monoclinic Sn₅S₈Se₂ (C2/m) was studied in PET-MAD-S 1.6+D3(BJ) (machine-learned potential), where its lowest zone-center optical phonon frequency (negative if imaginary) equals 39.06 cm-1.
Within GGA-PBEsol, trigonal ZrMoN₂ (P31m) is found to have a lowest zone-center optical phonon frequency (negative if imaginary) of 187.7 cm-1.
tetragonal Cr₂Fe₅ (I4/mmm) was studied in PET-OMat-S (machine-learned potential), where its lowest zone-center optical phonon frequency (negative if imaginary) equals 84.12 cm-1.
Cr3Pd7 (C2/m) was studied in PET-OMat-S (machine-learned potential) (remark: not the ground state), where its lowest zone-center optical phonon frequency (negative if imaginary) equals 72.46 cm-1.
Within PET-OMat-S (machine-learned potential), orthorhombic Fe₅PtPdNi₃ (Amm2) is found to have a lowest zone-center optical phonon frequency (negative if imaginary) of 94.40 cm-1.
trigonal Pt₂PdSn₆ (P-3m1) was studied in GGA-PBEsol, where its lowest zone-center optical phonon frequency (negative if imaginary) equals 41.60 cm-1.
Within GGA-PBEsol, trigonal BaLaPd₂Sb₂ (P-3m1) is found to have a lowest zone-center optical phonon frequency (negative if imaginary) of 34.24 cm-1.
rhombohedral InSnSb (R3m) was studied in PET-MAD-S 1.6 (machine-learned potential), where its lowest zone-center optical phonon frequency (negative if imaginary) equals 34.48 cm-1.
Within SevenNet-l3i5+D3(BJ) (machine-learned potential), monoclinic In₅P₃As₂ (C2) is found to have a lowest zone-center optical phonon frequency (negative if imaginary) of 69.44 cm-1.
orthorhombic YTaIr₂Sb₂ (Pmn2₁) was studied in GGA-PBEsol, where its lowest zone-center optical phonon frequency (negative if imaginary) equals 73.10 cm-1.
Within rVV10, triclinic VTeSe₄ (P-1) is found to have a lowest zone-center optical phonon frequency (negative if imaginary) of 41.61 cm-1.
monoclinic AlB₂P₂As (C2) was studied in PET-MAD-S 1.6 (machine-learned potential), where its lowest zone-center optical phonon frequency (negative if imaginary) equals 145.8 cm-1.
Within MACE-MPA-0 (machine-learned potential), trigonal CsYMnBr₆ (P312) is found to have a lowest zone-center optical phonon frequency (negative if imaginary) of 33.59 cm-1.
Within MACE-MPA-0 (machine-learned potential), Mg4In3 (Immm) is found to have a lowest zone-center optical phonon frequency (negative if imaginary) of 41.74 cm-1.
orthorhombic RuPdGeSi (Pmn2₁) was studied in SevenNet-l3i5 (machine-learned potential), where its lowest zone-center optical phonon frequency (negative if imaginary) equals 78.95 cm-1.
Within GGA-PBEsol, monoclinic Sc₄Ni₂GaGe₄ (C2/m) is found to have a lowest zone-center optical phonon frequency (negative if imaginary) of 80.94 cm-1.